First-principles data

crystal; case; theory; work function φ [eV]
MoSTe; Re at the Mo position (Re_Mo) (8-fold site) in a sheet, 1 in 12; HSE06 hybrid DFT; 4.48